methylated a-SiO2 (SiOCH model) with 2.8 Si-CH3 and 1.4 OH per nm², reaction OH* + triazole → C2H2N3* + H2O (triazole = 1,2,4-triazole), A = 1.45 nm², P = 10 Pa
functional: transition-state theory on optB88-vdW//r2SCAN+rVV10
remark: r2SCAN+rVV10 missed its lab check on sticking probabilities; one patch of a glass that a learned potential made; the slab may have a lower form
log10 of the net turnover frequency in s⁻¹ at 150 °C, neglecting competing reactions: -6.6
log10 of the net turnover frequency in s⁻¹ at 250 °C, neglecting competing reactions: -5.4
log10 of the net turnover frequency in s⁻¹ at 350 °C, neglecting competing reactions: -4.7
log10 of the net turnover frequency in s⁻¹ at 450 °C, neglecting competing reactions: -4.2

bare W(110), reaction [C2H3O2]* + Hf(OiPr)4 → OiPr* + [C2H3O2]Hf(OiPr)3* (Hf(OiPr)4 = tetraisopropoxohafnium) at a full inhibitor layer of acetic acid (bound by AcOH → C2H3O2* + ½ H2; 7.4 per nm²), less one molecule per cell,, 1.48 nm² cell, gas at 10 Pa
functional: transition-state theory on optB88-vdW//r2SCAN+rVV10
remark: not checked against measurements; from a constrained structure, not a true saddle; the final products' energy is unknown; with estimated vibrations
log10 of the net turnover frequency in s⁻¹ at 150 °C, neglecting competing reactions: -48.7
log10 of the net turnover frequency in s⁻¹ at 250 °C, neglecting competing reactions: -40.5
log10 of the net turnover frequency in s⁻¹ at 350 °C, neglecting competing reactions: -34.9

amorphous Si3N4 with 4.3 NH2 and 4.3 NH per nm², reaction N-H* + HfCl4 → N-HfCl3* + HCl at a full inhibitor layer of trichloro(propyl)silane (bound by Si(nPr)Cl3 + H* → SiC3H7Cl2* + HCl; 2.6 per nm²), less one molecule per cell,, 1.16 nm² cell, gas at 10 Pa
functional: transition-state theory on optB88-vdW//r2SCAN+rVV10
remark: not checked against measurements; an unconfirmed saddle; its edge-sharing tetrahedra may be unusually reactive; one patch of a glass that a learned potential made; the slab has a lower form; with estimated vibrations
log10 of the net turnover frequency in s⁻¹ at 150 °C, neglecting competing reactions: -12.8
log10 of the net turnover frequency in s⁻¹ at 250 °C, neglecting competing reactions: -10.7
log10 of the net turnover frequency in s⁻¹ at 350 °C, neglecting competing reactions: -9.3

bare Ru(0001), reaction AlMe2(OiPr) → AlMe(OiPr)* + Me* (AlMe2(OiPr) = isopropoxodimethylaluminium) at a full inhibitor layer of aniline (bound by aniline → C6H6N* + ½ H2; 1.9 per nm²), less one molecule per cell,, 1.57 nm² cell, gas at 10 Pa
functional: transition-state theory on rev-vdW-DF2//r2SCAN+rVV10
remark: not checked against measurements; from a constrained structure, not a true saddle; the product can fall back, so it assumes a further step that takes 1 s; with estimated vibrations
log10 of the net turnover frequency in s⁻¹ at 150 °C, neglecting competing reactions: 2.2
log10 of the net turnover frequency in s⁻¹ at 250 °C, neglecting competing reactions: 1.8
log10 of the net turnover frequency in s⁻¹ at 350 °C, neglecting competing reactions: 1.4

m-ZrO2(-111) hydroxylated with 4.5 bridging OH nm⁻², reaction MoCl5 → MoCl4* + Cl* at a full inhibitor layer of aniline (bound by aniline + OH* → C6H6N* + H2O; 2.3 per nm²), A = 1.33 nm², P = 10 Pa
functional: transition-state theory on r2SCAN+rVV10
remark: not checked against measurements; an unconfirmed saddle; other bonds change too; the product can fall back, so it assumes a further step that takes 1 s; with estimated vibrations
log10 of the net turnover frequency in s⁻¹ at 250 °C, neglecting competing reactions: -3.8
log10 of the net turnover frequency in s⁻¹ at 400 °C, neglecting competing reactions: -3.1
log10 of the net turnover frequency in s⁻¹ at 550 °C, neglecting competing reactions: -3.3

amorphous HfO2 with 6.7 OH per nm², reaction O-[C6H11]* + Hf(NMe2)4 → O-Hf(NMe2)3* + [C6H11]NMe2 (Hf(NMe2)4 = tetrakis(dimethylamido)hafnium) at a full inhibitor layer of 3-hexyne (bound by hexyne + H* → C6H11*; 2.5 per nm²), less one molecule per cell,, 1.19 nm² cell, gas at 10 Pa
functional: transition-state theory on HSE06-D3(BJ)//r2SCAN+rVV10
remark: not checked against measurements; an unconfirmed saddle; one patch of a glass that a learned potential made; the separated products may be too high; with estimated vibrations
log10 of the net turnover frequency in s⁻¹ at 150 °C, neglecting competing reactions: -11.7
log10 of the net turnover frequency in s⁻¹ at 250 °C, neglecting competing reactions: -10.8
log10 of the net turnover frequency in s⁻¹ at 350 °C, neglecting competing reactions: -10.2

clean (110) surface of molybdenum, reaction Ta(NtBu)(NMe2)3 → Ta(NMe2)3* + NtBu* (Ta(NtBu)(NMe2)3 = (tert-butylimido)tris(dimethylamido)tantalum), A = 1.12 nm², P = 10 Pa
functional: transition-state theory on optB88-vdW//r2SCAN+rVV10
remark: r2SCAN+rVV10 missed its lab check on sticking probabilities; crowded by its periodic images; with estimated vibrations
log10 of the net turnover frequency in s⁻¹ at 150 °C, neglecting competing reactions: 3.8
log10 of the net turnover frequency in s⁻¹ at 250 °C, neglecting competing reactions: 4.1
log10 of the net turnover frequency in s⁻¹ at 350 °C, neglecting competing reactions: 4.0
log10 of the net turnover frequency in s⁻¹ at 450 °C, neglecting competing reactions: 4.0

amorphous MoO3 with an OH density of 4.1 nm⁻², as a model of native Mo oxide, reaction MoCl5 → MoCl4* + Cl*, A = 1.46 nm², P = 10 Pa
functional: transition-state theory on r2SCAN+rVV10
remark: this method missed its lab check on sticking probabilities; an upper limit; from a constrained structure, not a true saddle; its electronic state is in doubt; one patch of a glass that a learned potential made; the product can fall back, so it assumes a further step that takes 1 s; with estimated vibrations
log10 of the net turnover frequency in s⁻¹ at 150 °C, neglecting competing reactions: -0.1
log10 of the net turnover frequency in s⁻¹ at 250 °C, neglecting competing reactions: -2.6
log10 of the net turnover frequency in s⁻¹ at 350 °C, neglecting competing reactions: -4.4
log10 of the net turnover frequency in s⁻¹ at 450 °C, neglecting competing reactions: -5.7

clean (111) surface of copper, reaction [CH3S]* + Ru(tmm)(CO)3 → [CH3S]Ru(tmm)(CO)2* + CO (Ru(tmm)(CO)3 = tricarbonyl(trimethylenemethane)ruthenium) at a full inhibitor layer of methanethiol (bound by MeSH → CH3S* + ½ H2; 6.1 per nm²), less one molecule per cell,, A = 1.48 nm², P = 10 Pa
functional: transition-state theory on rev-vdW-DF2//r2SCAN+rVV10
remark: not checked against measurements; an unconfirmed saddle; the separated products may be too high; with estimated vibrations
log10 of the net turnover frequency in s⁻¹ at 150 °C, neglecting competing reactions: -13.8
log10 of the net turnover frequency in s⁻¹ at 250 °C, neglecting competing reactions: -11.3
log10 of the net turnover frequency in s⁻¹ at 350 °C, neglecting competing reactions: -9.5

clean amorphous Al2O3, reaction aniline → NHPh* + H* (by N-H scission), A = 1.11 nm², P = 10 Pa
functional: transition-state theory on r2SCAN+rVV10
remark: this method missed its lab check on sticking probabilities; one patch of a glass that a learned potential made; the product can fall back, so it assumes a further step that takes 1 s
log10 of the net turnover frequency in s⁻¹ at 150 °C, neglecting competing reactions: 0.8
log10 of the net turnover frequency in s⁻¹ at 250 °C, neglecting competing reactions: 0.7
log10 of the net turnover frequency in s⁻¹ at 350 °C, neglecting competing reactions: 0.2
log10 of the net turnover frequency in s⁻¹ at 450 °C, neglecting competing reactions: -1.5

bare TiN(100) surface, reaction C4H9S* → C4H8 + SH* at a full inhibitor layer of butanethiol (bound by BuSH → C4H9S* + ½ H2; 5.6 per nm²), surface cell area 1.78 nm²
functional: transition-state theory on optB88-vdW//r2SCAN+rVV10
remark: r2SCAN+rVV10 missed its lab check on layers' densities and losses; the loss may only thin the layer; with estimated vibrations
log10 of the net turnover frequency in s⁻¹ at 150 °C, neglecting competing reactions: -16.7
log10 of the net turnover frequency in s⁻¹ at 250 °C, neglecting competing reactions: -10.9
log10 of the net turnover frequency in s⁻¹ at 350 °C, neglecting competing reactions: -7.0
log10 of the net turnover frequency in s⁻¹ at 450 °C, neglecting competing reactions: -4.1

OH-terminated amorphous TiO2 (4.1 OH nm⁻²), reaction Ru(tmm)(CO)3 → Ru(tmm)(CO)2* + CO (Ru(tmm)(CO)3 = tricarbonyl(trimethylenemethane)ruthenium) at a full inhibitor layer of pyridine (bound by pyridine + H* → C5H6N*; 1.4 per nm²), A = 1.46 nm², P = 10 Pa
functional: transition-state theory on ωB97M-V//r2SCAN+rVV10
remark: not checked against measurements; an unconfirmed saddle; one patch of a glass that a learned potential made; the reference layer relaxed to a lower form; the separated products may be too high; with estimated vibrations
log10 of the net turnover frequency in s⁻¹ at 150 °C, neglecting competing reactions: -11.0
log10 of the net turnover frequency in s⁻¹ at 250 °C, neglecting competing reactions: -9.1
log10 of the net turnover frequency in s⁻¹ at 350 °C, neglecting competing reactions: -7.7